Task: estimate the DFT-PBE result for ErCo6Sn4Ge2 (space group P6/mmm).
Answer: lattice constant a 5.250 Å and c-axis lattice parameter 8.382 Å

Task: estimate the DFT-r2SCAN result for SnSiO$_{4}$ (space group #3) (+1% uniaxial strain along [010]).
Answer: lattice constant a 5.725 Å, b-axis length 5.316 Å, c-axis lattice parameter 8.387 Å, density 4.155 g/cm3, mean nearest-neighbor separation 1.713 Å and shortest Si–neighbor distance in the first coordination shell 1.618 Å

Task: estimate the DFT-PBEsol result for Ag$_{5}$CuSn$_{2}$ (space group #25) (-2% biaxial strain in the (100) plane).
Answer: lattice constant a 4.817 Å, b-axis length 5.705 Å, c-axis lattice parameter 4.998 Å, density 10.16 g/cm3, mean nearest-neighbor separation 2.817 Å and shortest Sn–neighbor distance in the first coordination shell 2.830 Å

Q: What does DFT-PBEsol give for Hf$_{2}$Zr$_{2}$TiN$_{5}$ (space group #71) (-1% biaxial strain in the (010) plane)?
A: The lattice constant a is 3.129 Å, the b-axis length is 4.495 Å, the c-axis lattice parameter is 15.66 Å, the density is 9.913 g/cm3, the mean nearest-neighbor separation is 2.195 Å and the shortest Ti–neighbor distance in the first coordination shell is 2.176 Å.